Calculated properties

r2SCAN-D4//PBE0-D3(BJ) gives the gas-phase reaction SbH2I → SbH2 + I a bond dissociation enthalpy at 298 K of 204.4 kJ/mol.

LAK on r2SCAN geometries gives an O atom (bonded to 2 In, 1 Ga and 1 Zn; 3.87 Å from the defect) at an O vacancy (charge +2; the missing O was bonded to 1 In, 1 Ga and 2 Zn; nearest metals Zn at 2.2 Å, In at 2.5 Å, Ga at 2.7 Å, Zn at 3.0 Å and In at 3.5 Å) in amorphous InGaZnO₄ generated with a cooling rate of 3 K/ps (remark: such values missed their lab check; a learned potential made the glass; includes a lasting rearrangement of the glass) a quadrupole coupling C_Q of ¹⁷O of -1.55 MHz.